We ran r2SCAN molecular dynamics on the recoil ejection of Nb from the surface of clean NbN(100) (outward normal impulse on the niobium atom, bound to the surface via 5 nitrogen neighbors and recessed 0.35 Å from the highest atom, 0.78 nm² simulation cell at 0 K) (remark: not checked against measurements) and found that its outward kinetic energy left to the Nb once it has escaped (estimated after a recoil of 12.69 eV) is 3.67 eV.